DFT results

* the aqueous cleavage of the Hf-N bond of Hf(OH)3-NHHf(OH)3 (a cluster model of the oxidised surface of a nitride of Hf) by water, 3 further explicit waters, in pure water, hydrolysis: ωB97M-V/C-PCM//B3LYP-D4 (remark: this method missed its lab check; includes the metal's uptake of water; the metal may hold too few waters; forms with a further bridge, which can be much lower, were left out) complexation free energy at 25 °C (reactant complex minus separated reactants) -171.4 kJ mol⁻¹, Gibbs energy of activation Δ‡G from separated reactants (hafnium–nitrogen bond cleavage, T = 25 °C) -125.4 kJ mol⁻¹, product-complex free energy at 25 °C, referenced to the free reactants -227.6 kJ mol⁻¹
* aqueous etch step in which H2O cleaves the Ge-Ge bond of Ge(GeH3)(OH)2-GeH3 (cluster model of Ge) with assistance from H3PO4, extra explicit H2O: 3, etchant: 1 mol/L, pathway: direct, no adduct: r²SCAN-D4/SMD//B3LYP-D4 (remark: this method missed its lab check) complexation free energy at 25 °C (reactant complex minus separated reactants) 4.0 kJ mol⁻¹, Gibbs energy with respect to the infinitely separated reactants of the intermediate with the bond cleaved and a new group attached to the centre at 25 °C 123.4 kJ mol⁻¹, free energy at 25 °C of the second activated complex (2 hydrogen transfers) relative to the sum of the individual reactant free energies 124.6 kJ mol⁻¹, product-complex free energy at 25 °C, referenced to the free reactants 3.4 kJ mol⁻¹
* the aqueous cleavage of the Si-Cl bond of SiH3-Cl by OH⁻, 3 further explicit waters, etchant at 1 mol/L, direct path with no adduct: DLPNO-CCSD(T)/CBS//B3LYP-D4 plus ωB97M-V/SMD solvation (remark: this method missed its lab check) complexation free energy at 25 °C (reactant complex minus separated reactants) 33.9 kJ mol⁻¹, product-complex free energy at 25 °C, referenced to the free reactants -91.9 kJ mol⁻¹
* Si(OSiH3)3-GeH3 + H2O2 reaction in water (Si–Ge bond oxidation, cluster model of SiGe under native oxide), stepwise oxidative pathway, 1 M etchant, 3 added explicit waters: LC-ωPBE-D3(BJ)/SMD//B3LYP-D4 (remark: this method missed its lab check) complexation free energy at 25 °C (reactant complex minus separated reactants) 34.0 kJ mol⁻¹, Gibbs free energy of the intermediate (adduct) relative to the separated reactants at 25 °C 107.6 kJ mol⁻¹, Gibbs energy of the second transition state relative to the separated reactants (Ge-O forms, Si-Ge breaks, O-O breaks and 2 H transfers, 25 °C) 115.6 kJ/mol, product-complex free energy at 25 °C, referenced to the free reactants -436.6 kJ mol⁻¹
* Si-C hydrolysis step in acidic wet etching of low-k OSG (modeled by the Si(OSiH3)(OH)2-CH3 cluster) with aqueous H3O⁺, 3 extra explicit H2O, [etchant] = 1 M, dissociative mechanism: PBE0-D3(BJ)/SMD//B3LYP-D4 (remark: this method missed its lab check; probably too high, as the hydronium must stay beside the bond) complexation free energy at 25 °C (reactant complex minus separated reactants) 23.3 kJ mol⁻¹, Gibbs energy of the first transition state relative to the separated reactants (Si-C breaks and H transfer, 25 °C) 168.3 kJ/mol, Gibbs free energy of the intermediate (bond cleaved, nothing in its place) relative to the separated reactants at 25 °C 152.8 kJ mol⁻¹, product-complex free energy at 25 °C, referenced to the free reactants -43.9 kJ mol⁻¹
* Cl2 oxidation of the Si–H bond of the Si model cluster SiH(SiH3)2–H in water, oxidation by a one-step mechanism, 1 mol dm⁻³ etchant, 3 explicit water molecules added: ωB97M-V/C-PCM//B3LYP-D4 (remark: this method missed its lab check) complexation free energy at 25 °C (reactant complex minus separated reactants) 35.3 kJ mol⁻¹, Gibbs energy of the transition state relative to the separated reactants (Si-O forms, H-Cl forms, Si-H breaks, Cl-Cl breaks and 2 H transfers, 25 °C) 58.9 kJ/mol, product-complex free energy at 25 °C, referenced to the free reactants -278.1 kJ mol⁻¹
* the aqueous cleavage of the Si-Si bond of Si(SiH3)2F-SiH3 (a cluster model of silicon) by F⁻, 3 further explicit waters, etchant at 1 mol/L, associative path: ωB97M-V/C-PCM//B3LYP-D4 (remark: this method missed its lab check) complexation free energy at 25 °C (reactant complex minus separated reactants) 27.6 kJ mol⁻¹, Gibbs free energy of the first intermediate (adduct) relative to the separated reactants at 25 °C 3.3 kJ mol⁻¹, ΔG(IM2) relative to isolated reactants (bond cleaved, new group on central atom, T = 25 °C) 54.9 kJ mol⁻¹, ΔG‡ of TS3 for Si–O formation with H transfer at 25 °C, measured from the separated reactants 65.4 kJ mol⁻¹, product-complex free energy at 25 °C, referenced to the free reactants -92.8 kJ mol⁻¹
* aqueous cleavage of the P-O bond of [PH(O)2-OPH(O)2]²⁻ by water, neat H₂O, associative path, 3 added explicit H₂O: ωB97M-V/C-PCM//B3LYP-D4 (remark: this method missed its lab check; continuum solvation is poor at so high a charge) complexation free energy at 25 °C (reactant complex minus separated reactants) -11.9 kJ mol⁻¹, first transition-state Gibbs energy referenced to infinitely separated reactants (phosphorus–oxygen bond formation and 2 hydrogen transfers, 25 °C) 116.1 kJ mol⁻¹, Gibbs free energy of the intermediate (adduct) relative to the separated reactants at 25 °C 94.7 kJ mol⁻¹, product-complex free energy at 25 °C, referenced to the free reactants -37.1 kJ mol⁻¹
* HF-promoted aqueous Si–Cl hydrolysis in SiH(SiH3)2–Cl (a model cluster for Si after halogen etching), associative pathway, 3 additional explicit waters, etchant concentration 1 mol/L: LC-ωPBE-D3(BJ)/SMD//B3LYP-D4 (remark: this method missed its lab check) complexation free energy at 25 °C (reactant complex minus separated reactants) 32.3 kJ mol⁻¹, Gibbs free energy of the intermediate (adduct) relative to the separated reactants at 25 °C 33.5 kJ mol⁻¹, free energy at 25 °C of the transition state TS2 for Si–Cl cleavage with 3-fold H transfer relative to the reactants at infinite separation 33.1 kJ mol⁻¹, product-complex free energy at 25 °C, referenced to the free reactants 22.6 kJ mol⁻¹
* the aqueous cleavage of the Si-Ge bond of Si(GeH3)(OH)2-GeH3 (a cluster model of SiGe) by HO2⁻ (keeping its O-O bond), 3 further explicit waters, etchant at 1 mol/L, associative path: ωB97M-V/C-PCM//B3LYP-D4 (remark: this method missed its lab check) complexation free energy at 25 °C (reactant complex minus separated reactants) -22.8 kJ mol⁻¹, free energy of the Si–O bond-forming transition state TS1 relative to the isolated reactants at 25 °C 9.3 kJ mol⁻¹, Gibbs free energy of the first intermediate (adduct) relative to the separated reactants at 25 °C -24.7 kJ mol⁻¹, Gibbs energy at 25 °C of the second transition state, where the silicon–germanium bond breaks, referenced to infinitely separated reactants -14.6 kJ mol⁻¹, ΔG(IM2) relative to isolated reactants (bond cleaved, new group on central atom, T = 25 °C) -35.4 kJ mol⁻¹, relative Gibbs energy of the third transition state (hydrogen transfer, 25 °C, separated reactants = 0) -20.7 kJ mol⁻¹
* H3PO4-mediated Si–O bond scission in the SiO2 model cluster Si(OH)2F-OSi(OH)3 in water, associative pathway, 3 additional explicit waters, etchant concentration 1 mol/L: LC-ωPBE-D3(BJ)/SMD//B3LYP-D4 (remark: this method missed its lab check) complexation free energy at 25 °C (reactant complex minus separated reactants) 14.4 kJ mol⁻¹, free energy of the Si–O bond-forming transition state TS1 relative to the isolated reactants at 25 °C 36.0 kJ mol⁻¹, Gibbs free energy of the first intermediate (adduct) relative to the separated reactants at 25 °C 25.7 kJ mol⁻¹, G_rel of the 2nd TS (H transfer, 25 °C, reference: reactants at infinite separation) 50.0 kJ mol⁻¹, ΔG of the second intermediate vs. separated reactants (adduct, 25 °C) 47.8 kJ mol⁻¹, G(TS3, Si-O breaking) − ΣG(isolated reactants) at 25 °C 55.7 kJ mol⁻¹
* the aqueous cleavage of the Y-O bond of Y(OH)2(H2O)-OSi(OH)3 (a cluster model of a silicate of Y) by H3PO4, 3 further explicit waters, etchant at 1 mol/L, a path on which the metal first binds the new group: r²SCAN-D4/SMD//B3LYP-D4 (remark: this method missed its lab check; includes the metal's uptake of water; the metal may hold too few waters; forms with a further bridge, which can be much lower, were left out) complexation free energy at 25 °C (reactant complex minus separated reactants) -103.2 kJ mol⁻¹, free energy of the Y–O bond-forming transition state TS1 relative to the isolated reactants at 25 °C -90.8 kJ mol⁻¹, ΔG of the first intermediate (bond unbroken, new non-aqua ligand on the metal) vs. separated reactants at 25 °C -130.3 kJ mol⁻¹, free energy at 25 °C of the second activated complex (2 hydrogen transfers) relative to the sum of the individual reactant free energies -120.3 kJ mol⁻¹, ΔG of the second intermediate vs. separated reactants (bond intact, new ligand other than H2O on the metal, 25 °C) -120.4 kJ mol⁻¹, product-complex free energy at 25 °C, referenced to the free reactants -103.6 kJ mol⁻¹